First-principles data

Compound; Symmetry; System; Method; Remark; Work function [eV]
Fe2Pt3Al; Cmmm; (010) surface, 17.5 Å film; r²SCAN; -; 4.93
Ni3AgAl4; P4/mmm, No. 123; (110)-oriented surface, 4.1 Å film; r²SCAN+rVV10; -; 4.78
Zr2ZnAl; I4/mmm, No. 139; (100)-oriented surface, 6.4 Å film; TASK; -; 3.36
Pd2P; Fm-3m; (110) surface, 10.0 Å film; GGA-PBEsol; -; 4.78
Sc2InS; R-3m, No. 166; (11-20)-oriented surface, 7.1 Å film; r²SCAN+D3(BJ); -; 3.15
IrCo4Al5; Cmmm, No. 65; (010)-oriented surface, 10.1 Å film; DFT-LDA; -; 4.93
SrMgAgZn; R3m; (11-20) surface, 9.3 Å film; WC; -; 2.74
Y3Co; Pnma, No. 62; (100)-oriented surface, 3.4 Å film; HSE; -; 2.69
HfTi3Mn2; P4/mmm; (110) surface, 8.5 Å film; r²SCAN; doubtful: a missing or small moment may come from starting with too little spin, or none; 4.33
YNi2CuGa4; R-3m, No. 166; (11-20)-oriented surface, 6.1 Å film; r²SCAN+rVV10; -; 4.43
Ti6TaCo5; Immm; (001) surface, 12.6 Å film; GGA-PBEsol; -; 4.29
BaNi2Ge; P63/mmc; (10-10) surface, 7.1 Å film; r²SCAN; -; 2.80
La2Sc2BiSb; I4mm, No. 107; (100)-oriented surface, 6.8 Å film; AM05; -; 2.51
Ti2Rh; Cmcm, No. 63; (001)-oriented surface, 4.3 Å film; r²SCAN; -; 4.17
BaMgAu; P4/nmm, No. 129; (101)-oriented surface, 4.0 Å film; GGA-PBEsol; -; 3.09
Rh2AsSb; P2_1/c, No. 14; (001)-oriented surface, 14.4 Å film; r²SCAN; -; 4.82